Computed values

When yttrium copper telluride (YCuTe2) (space group #186) is calculated with derived from a calculation of effective masses (r2SCAN on HSE06's structure, without spin-orbit coupling), the complexity factor of the electrons is 5.4. We ran HSE06 on magnesium fluoride (space group #87) and found that its calculated band gap is 9.50 eV. Experimentally, MgF2 (P42/mnm) has a band gap of 12.2 eV. We ran r2SCAN on cobalt iridium beryllium boride (CoIrBeB2) (space group #129) and found that its volume that the moments add is 0.13 % and its magnetic deformation is 0.03 %. We ran r2SCAN on magnesium nickel hydride (MgNiH2) (space group #123) and found that its density is 4.19 g/cm³, its energy above competing phases is 58 meV/atom, its cohesive energy is 2.96 eV/atom and its states at Fermi level is 0.17 per eV per atom. When RbVTeO6 (space group C2) is calculated with r2SCAN, the density is 4.76 g/cm³, the energy above competing phases is 13 meV/atom and the cohesive energy is 4.61 eV/atom. When lutetium yttrium tin carbide (LuYSnC) (space group #186) is calculated with r2SCAN, the density is 7.62 g/cm³, the energy above competing phases is 42 meV/atom, the cohesive energy is 5.52 eV/atom and the states at Fermi level is 0.29 per eV per atom. When barium molybdenum nitride (BaMo3N6) (space group #182) is calculated with r2SCAN, the contrast of the reflectance between polarisations at 555 nm is 14 points. We ran linear response in r2SCAN on yttrium technetium hydride (Y2TcH6) (space group #225) and found that its electron-phonon coupling λ in r2SCAN is 1.59. When skippenite (Bi2TeSe2) (space group R-3m) is calculated with r2SCAN with spin-orbit coupling, the inversion energy by r2SCAN (negative if inverted) is -0.11 eV. We ran r2SCAN on yttrium silver selenide (YAgSe2) (space group #19) and found that its density is 5.91 g/cm³, its energy above competing phases is 10 meV/atom and its cohesive energy is 4.44 eV/atom. In experiments on YAgSe2 (P212121), the density is 5.79 g/cm³ (orthorhombic, AgErSe2 type, X-ray density). We ran r2SCAN+rVV10 on KNa2(BF4)3 (space group C222) and found that its volume is 14.8 Å³ per atom. When KLaBi2O6 (space group R3) is calculated with r2SCAN, the volume is 16.1 Å³ per atom. We ran r2SCAN on LiNbRhIn intermetallic (space group #216) and found that its static permittivity is 39.0. When rubidium zirconium chloride (RbZrCl5) (space group #12) is calculated with PBEsol, harmonic, the lowest optical phonon at Γ (negative if imaginary) by PBEsol is 22 cm⁻¹, the highest phonon at Γ without the LO shift by PBEsol is 328 cm⁻¹, the lowest phonon among the waves that double the cell (negative if imaginary) by PBEsol is -13 cm⁻¹, the most imaginary phonon (negative, or 0 if there is none) by PBEsol is -13 cm⁻¹ and the top of the phonon spectrum by PBEsol is 378 cm⁻¹. When NaSbSe2 (space group #7) is calculated with r2SCAN+rVV10, the net moment is 0.00 μB per atom. We ran r2SCAN+rVV10 on TaSCl2 (space group #12) and found that its volume is 22.6 Å³ per atom. When Ba5SrC12O12N12 (space group R-3) is calculated with r2SCAN+rVV10, the net moment is 0.00 μB per atom. When Zr3Bi intermetallic (space group #223) is calculated with r2SCAN+rVV10, the calculated band gap is 0.00 eV. When it is measured, the band gap is 0 eV (A15, a metal, no gap). We ran r2SCAN+rVV10, averaged at 300 K on cesium barium tin telluride (Cs2BaSnTe4) (space group #121) and found that its mean hole mass is 1.72 mₑ. When zirconium iridium nitride (Zr5Ir3N) (space group #193) is calculated with r2SCAN, the energy of formation is -1.11 eV per atom. We ran r2SCAN, for the best-conducting or the mean polarisation on nickel disulfide (space group #115) and found that its energy of the lowest plasmon for the best-conducting or the mean polarisation is 4.44 eV. When Cd2SeCl2 (space group #156) is calculated with r2SCAN+rVV10, the density is 4.79 g/cm³, the energy above competing phases is 144 meV/atom and the cohesive energy is 2.60 eV/atom. We ran r2SCAN on IrSn2 intermetallic (space group #139) and found that its energy of formation is -0.14 eV per atom. We ran HSE06 on rubidium gallium chloride (Rb2GaCl7) (space group #11) (remark: without LO-TO splitting) and found that its top optical phonon is 398 cm⁻¹.